DFT results

According to r²SCAN+rVV10, SrBi2Cu2O4Se2 (I4/mmm) has a C_abs/V of a small sphere in water (400–700 nm) of 7.0 μm²/μm³ and a C_abs/V of a small sphere in water (700–1350 nm) of 18 μm²/μm³.
At the r²SCAN level, ScZrPt2 (Cmcm) shows a C_abs/V of a small sphere in water (400–700 nm) of 20 μm²/μm³ and a C_abs/V of a small sphere in water (700–1350 nm) of 4.8 μm²/μm³.
At the r²SCAN level, Ti2TaPd (P4/mmm) shows a C_abs/V of a small sphere in water (400–700 nm) of 16 μm²/μm³ and a C_abs/V of a small sphere in water (700–1350 nm) of 4.0 μm²/μm³.
At the r²SCAN level, orthorhombic NiVAs2 (Pnma) shows a C_abs/V of a small sphere in water (400–700 nm) of 10 μm²/μm³ and a C_abs/V of a small sphere in water (700–1350 nm) of 4.6 μm²/μm³.
At the r²SCAN level, monoclinic NiCoAs4 (P2/m) shows a C_abs/V of a small sphere in water (400–700 nm) of 8.3 μm²/μm³ and a C_abs/V of a small sphere in water (700–1350 nm) of 3.3 μm²/μm³.
At the r²SCAN+rVV10 level, rhombohedral La6SeBr8 (R-3) shows a C_abs/V of a small sphere in water (400–700 nm) of 39 μm²/μm³ and a C_abs/V of a small sphere in water (700–1350 nm) of 16 μm²/μm³.
According to r²SCAN, orthorhombic Ir5Sc2Sb (Pbam) has a C_abs/V of a small sphere in water (400–700 nm) of 8.2 μm²/μm³ and a C_abs/V of a small sphere in water (700–1350 nm) of 3.2 μm²/μm³.
At the r²SCAN level, monoclinic Cu3SbS2 (C2/m) shows a C_abs/V of a small sphere in water (400–700 nm) of 24 μm²/μm³ and a C_abs/V of a small sphere in water (700–1350 nm) of 11 μm²/μm³.
According to r²SCAN, tetragonal Sn2Au2Sr (I4/mmm) has a C_abs/V of a small sphere in water (400–700 nm) of 23 μm²/μm³ and a C_abs/V of a small sphere in water (700–1350 nm) of 4.2 μm²/μm³.
According to r²SCAN, tetragonal Zn5CuNi4 (P4/mmm) has a C_abs/V of a small sphere in water (400–700 nm) of 25 μm²/μm³ and a C_abs/V of a small sphere in water (700–1350 nm) of 4.6 μm²/μm³.
At the r²SCAN level, orthorhombic SnInMg2La (Cmcm) shows a C_abs/V of a small sphere in water (400–700 nm) of 14 μm²/μm³ and a C_abs/V of a small sphere in water (700–1350 nm) of 3.5 μm²/μm³.
According to r²SCAN, orthorhombic ZnAg (Cmmm) has a C_abs/V of a small sphere in water (400–700 nm) of 19 μm²/μm³ and a C_abs/V of a small sphere in water (700–1350 nm) of 1.5 μm²/μm³.
At the r²SCAN level, tetragonal Ru2Mg2Ge (P4/mbm) shows a C_abs/V of a small sphere in water (400–700 nm) of 18 μm²/μm³ and a C_abs/V of a small sphere in water (700–1350 nm) of 4.0 μm²/μm³.
At the r²SCAN level, orthorhombic In2Sr3Ge (Cmcm) shows a C_abs/V of a small sphere in water (400–700 nm) of 18 μm²/μm³ and a C_abs/V of a small sphere in water (700–1350 nm) of 7.4 μm²/μm³.
According to r²SCAN, tetragonal Ga4AgSc5 (P4/mmm) has a C_abs/V of a small sphere in water (400–700 nm) of 15 μm²/μm³ and a C_abs/V of a small sphere in water (700–1350 nm) of 3.8 μm²/μm³.
At the r²SCAN level, tetragonal PtIr2Ti (P4/mmm) shows a C_abs/V of a small sphere in water (400–700 nm) of 5.5 μm²/μm³ and a C_abs/V of a small sphere in water (700–1350 nm) of 2.9 μm²/μm³.